Relaxed structures from a DFT study of Fe on Al's site at the Al core of the 30° Shockley partial in AlAs (F-43m)

They can include metastable forms and reference structures, such as a clean host or a free molecule. Learned potentials proposed many of the starting structures, and made any amorphous part.

The defect in the dipole's cell (Al287As288Fe, charge +2, net moment 5 μB), relaxed in r2SCAN:
576
Lattice="21.4726 -19.6914 0.9582 20.3661 19.6914 -0.876 0 0 16.0645" pbc="T T T"
As 12.512 9.413 -0.371
Al 14.846 10.23 -0.261
Al 28.766 10.238 -0.311
As 17.217 6.142 -0.2
As 24.183 6.133 -0.161
Al 19.54 6.952 -0.165
Al 26.488 6.958 -0.213
As 19.512 9.41 -0.187
As 26.462 9.409 -0.228
Al 21.832 10.224 -0.18
As 14.869 12.701 -0.249
As 21.833 12.682 -0.154
Al 17.205 13.511 -0.171
Al 24.147 13.498 -0.181
As 21.942 2.855 -0.075
Al 17.286 3.687 -0.128
Al 24.245 3.679 -0.094
As 17.265 15.977 -0.099
As 24.169 15.957 -0.11
Al 19.603 16.807 -0.065
Al 15.242 0.416 0.046
As 12.996 -0.461 0.129
As 19.763 -0.416 0.06
Al 22.069 0.401 0.052
Al 19.902 -2.871 0.175
Al 13.017 -2.923 0.281
Al 26.899 -2.879 0.252
As 29.336 -6.964 0.395
As 31.679 -3.614 0.397
Al 10.744 -6.306 0.462
Al 31.662 -6.11 0.487
As 10.779 -3.896 0.468
As 8.402 -7.014 0.591
Al 6.102 -2.903 0.705
Al 34.035 -2.853 0.792
As 6.147 -0.431 0.844
Al 3.909 0.442 0.945
As 41.242 -0.417 1.028
As 34.234 -0.386 1.13
Al 38.941 0.42 1.068
As 4.237 2.884 1.197
Al 6.598 3.682 1.269
As 6.653 6.143 1.373
Al 34.568 3.78 1.454
As 34.59 6.217 1.501
Al 8.999 6.926 1.558
Al 11.344 10.25 1.615
As 11.441 2.817 1.666
As 32.252 3.046 1.671
As 13.706 6.137 1.714
Al 29.946 7.018 1.669
As 29.939 9.457 1.68
As 9.596 -0.615 1.754
Al 13.764 3.677 1.79
As 27.658 6.153 1.789
Al 23.021 6.95 1.847
Al 16.037 6.955 1.792
As 16.019 9.418 1.761
As 22.991 9.406 1.826
Al 18.347 10.23 1.816
Al 25.304 10.222 1.789
As 18.36 12.693 1.839
As 25.297 12.676 1.812
As 18.459 2.861 1.904
As 25.412 2.858 1.921
Al 20.775 3.678 1.922
Al 27.7 3.7 1.858
As 20.707 6.134 1.853
Al 20.685 13.51 1.861
As 20.735 15.972 1.937
Al 23.057 16.804 1.922
Al 21.078 -15.984 2.148
As 16.311 -0.414 2.11
As 23.252 -0.425 2.069
As 30.112 -0.429 2.056
Al 11.787 0.403 2.056
Al 18.615 0.41 2.07
Al 25.547 0.405 2.055
Al 32.254 0.673 2.096
As 18.754 -16.814 2.177
As 21.143 -13.525 2.236
Al 23.469 -12.708 2.25
As 21.08 -3.692 2.191
Al 16.441 -2.87 2.215
Al 23.394 -2.879 2.202
Al 16.538 -12.676 2.295
As 16.533 -10.226 2.326
As 23.491 -10.247 2.282
Al 18.849 -9.415 2.282
Al 25.819 -9.437 2.33
As 18.823 -6.961 2.269
As 25.811 -6.974 2.306
Al 14.182 -6.161 2.349
Al 21.14 -6.148 2.256
As 14.142 -3.704 2.309
As 28.099 -3.695 2.296
Al 28.138 -6.161 2.38
Al 9.564 -3.016 2.394
Al 30.425 -2.869 2.35
As 30.494 -10.286 2.475
Al 11.894 -9.443 2.461
As 11.881 -6.999 2.494
As 32.836 -6.958 2.522
Al 7.24 -6.208 2.612
Al 35.179 -6.172 2.712
As 7.254 -3.758 2.664
Al 7.498 0.413 2.731
As 35.235 -3.702 2.781
Al 37.593 -2.893 2.879
As 2.827 -0.422 2.956
Al 0.535 0.422 3
As 37.811 -0.433 3.071
Al 35.542 0.415 3.118
As 7.819 2.822 3.263
As 35.681 2.876 3.415
Al 33.436 7.012 3.531
Al 10.189 3.587 3.608
As 10.181 6.071 3.595
As 12.511 9.411 3.646
Al 31.104 3.846 3.694
As 31.106 6.266 3.672
Al 12.51 6.933 3.699
Al 28.778 10.244 3.707
As 14.944 2.856 3.838
As 17.21 6.135 3.816
Al 26.496 6.965 3.802
As 19.512 9.411 3.827
As 26.47 9.418 3.788
Al 14.845 10.228 3.759
Al 21.833 10.228 3.835
As 14.867 12.698 3.774
Al 24.161 13.511 3.834
As 21.95 2.858 3.941
As 28.867 2.876 3.862
Al 17.275 3.676 3.891
Al 24.252 3.681 3.924
As 24.191 6.136 3.855
Al 19.535 6.95 3.851
As 21.843 12.69 3.86
Al 17.202 13.506 3.85
As 17.256 15.97 3.93
As 24.214 15.975 3.902
Al 19.591 16.802 3.957
As 19.804 -0.418 4.074
As 26.688 -0.43 4.094
Al 15.086 0.408 4.083
Al 22.102 0.405 4.07
Al 28.96 0.416 4.056
As 22.218 -16.811 4.151
Al 17.624 -15.976 4.204
Al 24.553 -15.984 4.168
As 17.61 -3.694 4.219
As 24.575 -3.7 4.231
Al 19.916 -2.873 4.192
As 12.748 -0.429 4.192
As 17.674 -13.518 4.287
As 24.625 -13.525 4.26
Al 19.993 -12.698 4.253
Al 26.96 -12.715 4.329
As 20.003 -10.239 4.287
Al 15.379 -9.42 4.347
Al 22.325 -9.426 4.287
As 15.356 -6.97 4.34
As 22.307 -6.967 4.272
Al 24.63 -6.16 4.301
Al 17.665 -6.148 4.28
Al 12.958 -2.882 4.301
Al 26.894 -2.883 4.273
As 13.07 -10.245 4.437
As 26.993 -10.249 4.35
As 29.339 -6.96 4.41
As 31.697 -3.617 4.41
Al 29.328 -9.44 4.459
Al 10.688 -6.146 4.487
Al 31.669 -6.114 4.501
As 10.645 -3.657 4.499
As 8.395 -6.996 4.609
Al 6.172 -2.9 4.715
Al 34.068 -2.886 4.788
As 6.429 -0.434 4.809
Al 4.088 0.412 4.927
As 34.378 -0.436 5.121
As 41.209 -0.425 5.067
Al 38.925 0.423 5.119
Al 32.235 0.672 5.086
As 4.265 2.868 5.202
Al 6.615 3.672 5.266
Al 34.589 3.778 5.447
As 6.662 6.137 5.377
As 34.596 6.215 5.518
Al 9.004 6.927 5.567
Al 11.345 10.253 5.631
As 11.397 2.787 5.707
As 32.284 3.019 5.656
As 13.694 6.118 5.734
Al 29.95 7.012 5.707
As 29.94 9.453 5.705
Al 13.74 3.652 5.816
As 27.659 6.154 5.807
Al 16.029 6.942 5.809
As 16.017 9.406 5.776
As 22.988 9.405 5.841
Al 18.346 10.222 5.831
Al 25.301 10.218 5.804
As 25.291 12.671 5.832
As 18.463 2.862 5.916
As 25.416 2.857 5.941
Al 20.777 3.679 5.935
Al 27.702 3.702 5.861
As 20.707 6.135 5.866
Al 23.02 6.95 5.859
As 18.364 12.685 5.854
Al 20.688 13.507 5.874
As 20.743 15.969 5.945
Al 23.064 16.808 5.925
As 30.251 -0.384 6.046
As 16.329 -0.421 6.062
As 23.258 -0.423 6.104
Al 18.625 0.41 6.053
Al 25.555 0.405 6.097
As 18.75 -16.811 6.199
Al 21.074 -15.979 6.169
As 21.082 -3.69 6.214
Al 16.44 -2.875 6.214
Al 23.396 -2.878 6.222
As 21.141 -13.521 6.253
Al 16.543 -12.674 6.311
Al 23.466 -12.699 6.267
As 16.535 -10.225 6.348
As 23.492 -10.239 6.298
Al 18.851 -9.414 6.301
Al 25.821 -9.43 6.348
As 18.824 -6.959 6.291
As 25.818 -6.965 6.322
Al 14.186 -6.167 6.348
Al 21.141 -6.148 6.275
As 14.142 -3.712 6.286
As 28.12 -3.68 6.308
Al 11.658 0.388 6.274
Al 11.894 -9.448 6.445
As 11.883 -7.006 6.44
Al 28.147 -6.15 6.395
Al 30.447 -2.839 6.352
As 30.495 -10.285 6.488
As 32.835 -6.954 6.542
Al 7.233 -6.218 6.639
Al 9.535 -3.012 6.631
Al 35.178 -6.169 6.735
As 7.23 -3.772 6.717
As 35.227 -3.695 6.815
Al 37.583 -2.884 6.903
As 2.868 -0.417 6.905
Al 0.574 0.423 6.975
Al 7.364 0.437 6.953
As 37.749 -0.417 7.113
Al 35.471 0.474 7.182
As 9.539 -0.606 7.253
As 7.779 2.856 7.299
As 35.669 2.912 7.443
Al 33.435 7.018 7.547
Al 10.165 3.604 7.637
As 10.172 6.083 7.613
Al 31.121 3.748 7.704
As 31.129 6.195 7.688
Al 12.507 6.935 7.715
As 12.512 9.413 7.661
Al 28.766 10.237 7.722
As 17.216 6.142 7.832
Al 26.488 6.957 7.818
As 19.511 9.411 7.845
As 26.462 9.408 7.804
Al 14.848 10.223 7.773
As 14.873 12.692 7.787
As 14.967 2.858 7.851
As 28.86 2.89 7.879
Al 17.285 3.687 7.904
Al 24.247 3.68 7.938
As 24.183 6.134 7.871
Al 19.539 6.953 7.867
Al 21.831 10.225 7.852
As 21.832 12.683 7.879
Al 17.208 13.505 7.863
Al 24.146 13.499 7.852
As 17.272 15.97 7.938
As 24.168 15.957 7.922
Al 29.071 0.457 8.044
As 21.944 2.856 7.957
Al 19.609 16.805 7.969
As 19.766 -0.415 8.094
As 26.78 -0.417 8.105
Al 15.24 0.416 8.078
Al 22.073 0.401 8.088
As 22.231 -16.811 8.159
Al 17.626 -15.971 8.227
Al 24.565 -15.985 8.173
As 17.593 -3.687 8.236
As 24.591 -3.691 8.246
Al 19.903 -2.87 8.207
As 12.995 -0.461 8.161
As 17.676 -13.514 8.305
As 24.631 -13.526 8.268
Al 19.995 -12.695 8.271
Al 26.967 -12.723 8.339
As 20.008 -10.237 8.304
Al 22.329 -9.422 8.305
As 22.315 -6.963 8.288
Al 24.638 -6.152 8.316
Al 17.654 -6.144 8.297
Al 13.016 -2.923 8.313
Al 26.913 -2.875 8.286
As 26.996 -10.254 8.364
Al 15.368 -9.416 8.364
As 15.34 -6.962 8.36
As 29.339 -6.96 8.427
As 31.686 -3.607 8.43
As 13.051 -10.225 8.453
Al 29.329 -9.442 8.474
Al 10.743 -6.306 8.494
Al 31.666 -6.106 8.519
As 10.778 -3.896 8.5
As 8.401 -7.015 8.623
Al 6.101 -2.902 8.737
Al 34.051 -2.868 8.822
As 6.147 -0.43 8.876
Al 3.908 0.443 8.977
As 41.271 -0.422 9.064
Al 38.98 0.421 9.107
As 34.28 -0.402 9.159
As 4.236 2.885 9.229
Al 6.597 3.682 9.301
As 6.653 6.143 9.405
Al 34.589 3.784 9.494
As 34.595 6.219 9.535
Al 8.999 6.926 9.59
Al 11.344 10.25 9.647
As 11.44 2.817 9.698
As 32.279 3.025 9.734
As 13.706 6.137 9.746
Al 29.95 7.011 9.699
As 29.94 9.452 9.71
As 9.595 -0.615 9.785
Al 13.764 3.677 9.822
As 27.659 6.153 9.82
Al 16.037 6.954 9.826
As 16.019 9.416 9.796
Al 18.347 10.228 9.85
Al 25.303 10.222 9.82
As 25.297 12.676 9.844
As 18.458 2.862 9.935
Al 27.701 3.702 9.894
As 20.705 6.134 9.884
Al 23.019 6.951 9.878
As 22.99 9.406 9.858
As 18.361 12.691 9.875
Al 20.686 13.508 9.896
As 25.415 2.858 9.952
Al 20.773 3.679 9.952
As 20.736 15.97 9.973
Al 23.058 16.803 9.956
As 16.31 -0.414 10.141
As 23.268 -0.422 10.098
As 30.181 -0.411 10.134
Al 11.786 0.403 10.088
Al 18.613 0.41 10.1
Al 25.569 0.406 10.085
As 18.765 -16.812 10.211
Al 21.086 -15.981 10.181
As 21.084 -3.689 10.222
Al 16.44 -2.87 10.246
Al 23.399 -2.877 10.233
Al 32.343 0.655 10.183
As 21.147 -13.523 10.268
Al 16.544 -12.673 10.328
Al 23.472 -12.705 10.282
As 23.494 -10.244 10.315
Al 18.852 -9.413 10.314
As 18.825 -6.958 10.301
As 25.815 -6.969 10.338
Al 21.142 -6.146 10.287
As 14.141 -3.704 10.34
As 28.11 -3.687 10.33
As 16.536 -10.224 10.358
Al 25.821 -9.434 10.362
Al 14.182 -6.162 10.38
Al 28.143 -6.156 10.412
Al 9.563 -3.016 10.425
Al 30.44 -2.867 10.394
As 30.493 -10.286 10.507
Al 11.894 -9.443 10.492
As 11.88 -6.999 10.525
As 32.835 -6.957 10.556
Al 7.239 -6.207 10.643
Al 35.18 -6.18 10.745
As 7.253 -3.757 10.696
As 35.239 -3.713 10.815
Al 7.497 0.413 10.764
Al 37.596 -2.899 10.912
As 2.833 -0.423 10.993
Al 0.543 0.421 11.041
As 37.842 -0.44 11.099
Al 35.588 0.426 11.128
As 7.819 2.822 11.295
As 35.698 2.883 11.454
Al 10.189 3.587 11.64
As 10.181 6.071 11.627
Al 33.436 7.014 11.564
Al 31.103 3.841 11.737
As 31.108 6.263 11.703
Al 12.51 6.933 11.732
As 12.511 9.411 11.678
Al 28.777 10.246 11.734
As 17.21 6.134 11.849
Al 26.494 6.967 11.832
As 26.469 9.419 11.818
Al 14.845 10.228 11.794
As 14.865 12.698 11.81
As 14.944 2.856 11.87
As 28.863 2.881 11.898
Al 17.275 3.676 11.923
As 24.19 6.137 11.885
Al 19.535 6.95 11.884
As 19.512 9.41 11.86
Al 21.833 10.227 11.868
As 21.843 12.689 11.893
Al 17.201 13.506 11.885
Al 24.161 13.51 11.867
As 24.215 15.974 11.936
As 21.948 2.858 11.97
Al 24.25 3.682 11.952
As 17.255 15.97 11.967
Al 19.59 16.801 11.992
As 19.804 -0.418 12.102
As 26.707 -0.425 12.126
Al 15.085 0.409 12.115
Al 22.101 0.405 12.094
Al 28.985 0.425 12.121
As 22.221 -16.811 12.186
Al 17.637 -15.97 12.239
Al 24.555 -15.984 12.202
Al 19.916 -2.872 12.222
As 12.748 -0.429 12.224
As 17.679 -13.514 12.32
As 24.626 -13.525 12.293
Al 19.997 -12.695 12.285
As 20.005 -10.237 12.319
Al 22.327 -9.424 12.319
As 22.309 -6.965 12.304
Al 24.632 -6.157 12.333
Al 17.665 -6.148 12.311
As 17.611 -3.693 12.25
As 24.579 -3.697 12.262
Al 12.958 -2.882 12.333
Al 26.898 -2.88 12.307
Al 26.96 -12.715 12.362
As 26.992 -10.25 12.383
Al 15.379 -9.419 12.378
As 15.356 -6.969 12.372
As 29.336 -6.963 12.443
As 13.07 -10.243 12.468
Al 29.327 -9.442 12.491
Al 10.688 -6.145 12.518
Al 31.664 -6.117 12.537
As 10.645 -3.657 12.53
As 31.688 -3.623 12.454
As 8.395 -6.995 12.639
Al 6.173 -2.9 12.749
Al 34.055 -2.881 12.804
As 6.431 -0.435 12.843
As 34.315 -0.414 13.047
Al 4.09 0.412 12.964
As 41.207 -0.425 13.105
Al 38.921 0.423 13.159
As 4.265 2.868 13.236
Fe 32.225 0.678 13.256
Al 6.615 3.672 13.3
As 6.662 6.136 13.41
Al 34.578 3.784 13.479
As 34.596 6.221 13.549
Al 9.004 6.926 13.599
As 11.397 2.787 13.74
As 32.275 3.018 13.693
Al 29.945 7.02 13.732
As 29.938 9.459 13.732
Al 11.345 10.252 13.664
Al 13.741 3.652 13.848
As 13.695 6.118 13.766
As 27.655 6.158 13.837
Al 16.029 6.943 13.842
As 16.017 9.407 13.81
Al 25.302 10.218 13.836
As 18.463 2.862 13.948
Al 27.693 3.707 13.895
As 20.707 6.134 13.899
Al 23.021 6.949 13.891
As 22.989 9.404 13.873
Al 18.346 10.223 13.865
As 18.364 12.686 13.888
As 25.292 12.671 13.864
Al 20.688 13.507 13.908
As 25.408 2.858 13.969
Al 20.777 3.678 13.966
As 20.742 15.969 13.979
Al 23.064 16.807 13.958
As 16.329 -0.42 14.093
As 23.247 -0.425 14.128
As 30.236 -0.386 14.114
Al 18.625 0.409 14.082
Al 25.541 0.405 14.116
As 18.753 -16.811 14.236
Al 21.076 -15.98 14.204
As 21.079 -3.692 14.245
Al 16.44 -2.875 14.245
As 21.141 -13.522 14.287
Al 16.543 -12.672 14.343
Al 23.466 -12.7 14.3
As 23.491 -10.241 14.331
Al 18.851 -9.414 14.333
As 18.823 -6.959 14.323
Al 21.14 -6.148 14.307
As 14.142 -3.712 14.318
As 28.109 -3.689 14.343
Al 23.394 -2.879 14.252
Al 11.659 0.389 14.307
As 16.535 -10.223 14.38
Al 25.819 -9.433 14.38
As 25.814 -6.969 14.355
Al 14.186 -6.167 14.38
Al 28.142 -6.156 14.429
Al 30.429 -2.834 14.395
As 30.495 -10.285 14.521
Al 11.893 -9.447 14.477
As 11.883 -7.004 14.472
As 32.833 -6.956 14.575
Al 7.234 -6.218 14.671
As 7.231 -3.773 14.749
Al 9.536 -3.012 14.663
Al 35.17 -6.156 14.764
As 35.212 -3.676 14.843
Al 37.57 -2.876 14.932
As 2.864 -0.417 14.94
Al 0.569 0.421 15.012
Al 7.366 0.437 14.986
As 37.694 -0.407 15.13
Al 35.394 0.478 15.182
As 9.54 -0.607 15.286
As 7.78 2.856 15.332
As 35.655 2.91 15.471
As 10.173 6.083 15.645
Al 33.43 7.02 15.578
Al 10.166 3.605 15.67
Al 31.102 3.773 15.719
As 31.117 6.215 15.716
Al 12.507 6.936 15.748
As 14.968 2.858 15.883
As 28.848 2.887 15.905
As 26.727 -0.424 16.133
Al 29.008 0.444 16.057
As 22.231 -16.812 16.194
Al 24.565 -15.986 16.207
Al 17.615 -15.974 16.257
As 17.672 -13.517 16.337
As 24.63 -13.527 16.301
Al 19.991 -12.698 16.303
As 20.005 -10.24 16.336
Al 22.326 -9.426 16.337
As 22.31 -6.967 16.321
Al 24.632 -6.157 16.349
Al 17.653 -6.144 16.329
As 17.592 -3.688 16.268
As 24.58 -3.697 16.278
Al 26.966 -12.725 16.372
As 26.994 -10.256 16.397
Al 15.367 -9.415 16.396
As 15.339 -6.962 16.392
As 13.05 -10.223 16.485
Al 29.327 -9.444 16.507
